First-principles data

## H interstitial near the interface between h-BN and monolayer WSe2, 3.3 Å into the h-BN from interface 2, bonded to 1 N at charge +1, bonded to 2 B at charge -1
r2SCAN+rVV10 results
remark: one site in one model; one charge is only metastable; includes a wider rearrangement of the stack; not converged with the cell's size; the same calculation in HSE06 missed its lab check
thermodynamic charge transition level ε(+1/0) relative to the valence band maximum of monolayer WSe2: 1.87 eV

## H interstitial near the amorphous HfO2/monolayer WSe2 interface, depth of 5.6 Å in amorphous HfO2 from interface 2, 1 O neighbor(s) in charge state +1, 3 Hf neighbor(s) in charge state -1
HSE06+D3(BJ) results
remark: one site in one model; one charge is only metastable; this method missed its lab check
thermodynamic charge transition level ε(+1/0) relative to the valence band maximum of monolayer WSe2: 3.49 eV
(+1/0) transition level below the conduction band minimum of monolayer WSe2: -1.74 eV
Et − Ev (+1/0), a-HfO2: 5.80 eV
trap level (+1/0) below EC of a-HfO2: -0.24 eV
thermodynamic charge transition level ε(0/-1) relative to the valence band maximum of monolayer WSe2: -0.25 eV
(0/-1) transition level below the conduction band minimum of monolayer WSe2: 2.00 eV

## Se vacancy with added F close to the interface between amorphous Al2O3 and the underlying monolayer WSe2, within 1L WSe2, 1.6 Å away from interface no. 1
r2SCAN+rVV10 results
remark: one site in one model; includes a wider rearrangement of the stack; the same calculation in HSE06 missed its lab check
thermodynamic charge transition level ε(+1/-1) relative to the valence band maximum of monolayer WSe2: 0.12 eV
thermodynamic charge transition level ε(-1/-2) relative to the valence band maximum of monolayer WSe2: 1.31 eV